DFT results

1. Q³ α-cristobalite SiO<sub>2</sub>(101) surface (4.9 SiOH nm⁻²), band of the Hf-O stretch of OH bonded to Hf and Ta (mixed with the Ta-O stretch of OH bonded to Hf and Ta; one mode per cell) at the reacting site after the step Ta-O-H* + HfCl4 → Ta-O-HfCl3* + HCl (earlier: TaCl5 binds at O-H and loses Cl as HCl, then H2O replaces the grafted group's Cl with OH, releasing HCl (four times)), 1.6 nm² per periodic cell: r2SCAN+rVV10 (remark: such values missed their lab check in r2SCAN+rVV10; the product may have lower forms) harmonic wavenumber 437 cm-1, harmonic wavenumber with D in place of H 398 cm-1